* MoCrHgF6 in P-31c, No. 163: r2SCAN+U F 2p electron count per atom (filled states) 5.6, occupied F 2p band center relative to the valence band maximum -5.46 eV
* RbCmTe4 in P4/nbm, No. 125: r2SCAN+rVV10 Rb 4p electron count per atom (filled states) 6.0, occupied Rb 4p band center relative to the valence band maximum -11.72 eV, Cm 6d orbital occupancy per atom 2.1, Cm 5f orbital occupancy per atom 7.1, ε_5f − E_VBM (Cm, occupied states) -3.79 eV, Te 5s electron count per atom (filled states) 1.8
* C14H14Cl2Zr in C2/c: r2SCAN+rVV10 Zr 4d electron count per atom (filled states) 2.4, C 2p electron count per atom (filled states) 3.1, H 1s electron count per atom (filled states) 0.7, occupied H 1s band center relative to the valence band maximum -6.10 eV, Cl 3p electron count per atom (filled states) 5.5, occupied Cl 3p band center relative to the valence band maximum -2.62 eV
* Zr6Tl4CCl18 in C2/m, No. 12: r2SCAN+rVV10 Tl 6s electron count per atom (filled states) 2.0, occupied Tl 6s band center relative to the valence band maximum -4.44 eV, Tl 6p electron count per atom (filled states) 0.7, Zr 4d electron count per atom (filled states) 2.8, C 2p electron count per atom (filled states) 3.2, occupied C 2p band center relative to the valence band maximum -3.17 eV
* Zn4AgPd in C2/m, No. 12: r2SCAN Pd 4d electron count per atom (filled states) 9.6, occupied Pd 4d band centre relative to EF -3.31 eV, Ag 4d electron count per atom (filled states) 9.9, occupied Ag 4d band centre relative to EF -5.49 eV, Zn 3d electron count per atom (filled states) 10, occupied Zn 3d band centre relative to EF -7.76 eV
* Cr5Ti in Cmmm, No. 65: r2SCAN Ti 3d electron count per atom (filled states) 2.9, occupied Ti 3d band centre relative to EF -1.75 eV, Cr 3d electron count per atom (filled states) 5.1, occupied Cr 3d band centre relative to EF -2.14 eV
* AlNiZr2 in P-1, No. 2: r2SCAN Zr 4d electron count per atom (filled states) 3.1, occupied Zr 4d band centre relative to EF -1.81 eV, Ni 3d electron count per atom (filled states) 8.8, occupied Ni 3d band centre relative to EF -2.45 eV, Al 3p electron count per atom (filled states) 2.4, occupied Al 3p band centre relative to EF -2.53 eV
* La2Mg4FePt in Amm2: r2SCAN Pt 5d electron count per atom (filled states) 9.2, occupied Pt 5d band centre relative to EF -3.49 eV
* InRhTm4 in F-43m, No. 216: r2SCAN In 5p electron count per atom (filled states) 2.4, occupied In 5p band centre relative to EF -2.35 eV
* Rb2CuF5 in P4/mmm: r2SCAN Rb 4p electron count per atom (filled states) 6.0, occupied Rb 4p band center relative to the valence band maximum -7.36 eV, Cu 3d electron count per atom (filled states) 8.7, occupied Cu 3d band center relative to the valence band maximum -3.36 eV, F 2p electron count per atom (filled states) 5.7, occupied F 2p band center relative to the valence band maximum -1.90 eV
* Hg4RaF12 in Im-3m, No. 229: r2SCAN Hg 5d electron count per atom (filled states) 9.7, occupied Hg 5d band centre relative to EF -4.66 eV, F 2p electron count per atom (filled states) 5.7, occupied F 2p band centre relative to EF -2.67 eV
* AlCrVC in P-6m2, No. 187: r2SCAN C 2p electron count per atom (filled states) 3.2, occupied C 2p band centre relative to EF -4.83 eV
* NpCu2Rb2Te4 in C2/m, No. 12: r2SCAN+rVV10 Rb 4p electron count per atom (filled states) 6.0, occupied Rb 4p band center relative to the valence band maximum -11.81 eV, Cu 3d electron count per atom (filled states) 9.8, occupied Cu 3d band center relative to the valence band maximum -2.20 eV, Np 6d electron count per atom (filled states) 2.4, Np 5f electron count per atom (filled states) 4.1
* Sn2Ir2La in P4/nmm, No. 129: r2SCAN La 5d electron count per atom (filled states) 2.0, occupied La 5d band centre relative to EF -2.51 eV, La 4f electron count per atom (filled states) 0.2, occupied La 4f band centre relative to EF -1.71 eV, Ir 5d electron count per atom (filled states) 8.2, occupied Ir 5d band centre relative to EF -2.58 eV
* Ca2Pd3Ga4 in Cmce: r2SCAN Pd 4d electron count per atom (filled states) 9.3, occupied Pd 4d band centre relative to EF -3.49 eV, Ga 4s electron count per atom (filled states) 1.3, occupied Ga 4s band centre relative to EF -6.31 eV, Ga 4p electron count per atom (filled states) 2.3, occupied Ga 4p band centre relative to EF -2.88 eV
* YCuMg30O32 in P4/mmm: r2SCAN Y 4d electron count per atom (filled states) 1.4, occupied Y 4d band center relative to the valence band maximum -6.65 eV, Cu 3d electron count per atom (filled states) 9.9, occupied Cu 3d band center relative to the valence band maximum -0.62 eV, O 2p electron count per atom (filled states) 5.5, occupied O 2p band center relative to the valence band maximum -5.41 eV
* VSrKO4 in Pnma, No. 62: r2SCAN K 3p electron count per atom (filled states) 6.0, occupied K 3p band center relative to the valence band maximum -11.42 eV, V 3d electron count per atom (filled states) 3.0, occupied V 3d band center relative to the valence band maximum -2.71 eV, O 2p electron count per atom (filled states) 5.0, occupied O 2p band center relative to the valence band maximum -1.63 eV
* CeKSiS4 in P21/m, No. 11: r2SCAN+rVV10 K 3p electron count per atom (filled states) 6.0, occupied K 3p band center relative to the valence band maximum -14.19 eV, Ce 5d electron count per atom (filled states) 1.7, Ce 4f electron count per atom (filled states) 1.2, occupied Ce 4f band center relative to the valence band maximum -0.34 eV, Si 3p electron count per atom (filled states) 2.2
* AlLaBaTe4 in P21/m, No. 11: r2SCAN+rVV10 Te 5s electron count per atom (filled states) 1.7, occupied Te 5s band center relative to the valence band maximum -10.74 eV, Te 5p electron count per atom (filled states) 4.7, occupied Te 5p band center relative to the valence band maximum -2.19 eV
* NpHg2AgO6 in P-1, No. 2: r2SCAN+rVV10 Np 5f electron count per atom (filled states) 3.6, occupied Np 5f band center relative to the valence band maximum -3.02 eV, O 2p electron count per atom (filled states) 4.7, occupied O 2p band center relative to the valence band maximum -3.36 eV
* Al3PdHf3Ge2 in P-62m, No. 189: r2SCAN Hf 5d electron count per atom (filled states) 3.2, occupied Hf 5d band centre relative to EF -2.71 eV, Pd 4d electron count per atom (filled states) 9.2, occupied Pd 4d band centre relative to EF -4.87 eV, Al 3p electron count per atom (filled states) 2.2, occupied Al 3p band centre relative to EF -4.18 eV
* AgNi2Sc2 in P4/mbm, No. 127: r2SCAN Sc 3d electron count per atom (filled states) 1.9, occupied Sc 3d band centre relative to EF -2.17 eV, Ni 3d electron count per atom (filled states) 8.9, occupied Ni 3d band centre relative to EF -1.99 eV, Ag 4d electron count per atom (filled states) 9.8, occupied Ag 4d band centre relative to EF -5.23 eV
* Mo4ThNa4O16 in I41/a, No. 88: r2SCAN O 2p electron count per atom (filled states) 4.8, occupied O 2p band center relative to the valence band maximum -1.70 eV
* SrZnSn2 in P21/m: r2SCAN Zn 3d electron count per atom (filled states) 10, occupied Zn 3d band centre relative to EF -7.82 eV, Sn 5s electron count per atom (filled states) 1.6, occupied Sn 5s band centre relative to EF -7.45 eV, Sn 5p electron count per atom (filled states) 3.4, occupied Sn 5p band centre relative to EF -2.67 eV
* CeU2O7 in C2/m: r2SCAN+U U 5f electron count per atom (filled states) 2.4, occupied U 5f band center relative to the valence band maximum -2.01 eV, O 2p electron count per atom (filled states) 4.6, occupied O 2p band center relative to the valence band maximum -3.42 eV
* Ag2Au3Sn2 in P-1: r2SCAN Ag 4d electron count per atom (filled states) 9.8, occupied Ag 4d band centre relative to EF -4.88 eV, Au 5d electron count per atom (filled states) 9.7, occupied Au 5d band centre relative to EF -4.69 eV, Sn 5s electron count per atom (filled states) 1.7, occupied Sn 5s band centre relative to EF -7.36 eV
* Ni2Pt in C2/m: r2SCAN Ni 3d electron count per atom (filled states) 8.8, occupied Ni 3d band centre relative to EF -2.19 eV, Pt 5d electron count per atom (filled states) 9.0, occupied Pt 5d band centre relative to EF -3.94 eV
* ZnBaLiKF6 in F-43m, No. 216: r2SCAN K 3p electron count per atom (filled states) 6.0, occupied K 3p band center relative to the valence band maximum -10.36 eV, Ba 5p electron count per atom (filled states) 5.9, occupied Ba 5p band center relative to the valence band maximum -9.61 eV, Zn 3d electron count per atom (filled states) 10, occupied Zn 3d band center relative to the valence band maximum -2.79 eV
* Pb2NaCl5 in Cmcm, No. 63: r2SCAN+rVV10 Pb 6s electron count per atom (filled states) 2.0, occupied Pb 6s band center relative to the valence band maximum -6.10 eV, Pb 6p electron count per atom (filled states) 1.2, Cl 3p electron count per atom (filled states) 5.5, occupied Cl 3p band center relative to the valence band maximum -2.01 eV
* Zr4PS5 in C2/m, No. 12: r2SCAN Zr 4d electron count per atom (filled states) 2.9, P 3p electron count per atom (filled states) 3.8, occupied P 3p band centre relative to EF -4.44 eV, S 3p electron count per atom (filled states) 4.6, occupied S 3p band centre relative to EF -3.84 eV
* RuGa2BiO8 in Cmmm, No. 65: r2SCAN Ga 4p electron count per atom (filled states) 0.7, occupied Ga 4p band center relative to the valence band maximum -4.49 eV, Ru 4d electron count per atom (filled states) 5.6, occupied Ru 4d band center relative to the valence band maximum -3.84 eV, O 2p electron count per atom (filled states) 4.9, occupied O 2p band center relative to the valence band maximum -3.32 eV
* Sr4FeRh2O9 in P321: r2SCAN+U Fe 3d electron count per atom (filled states) 5.7, occupied Fe 3d band center relative to the valence band maximum -6.02 eV, Rh 4d electron count per atom (filled states) 7.1, occupied Rh 4d band center relative to the valence band maximum -3.13 eV, O 2p electron count per atom (filled states) 5.1, occupied O 2p band center relative to the valence band maximum -3.24 eV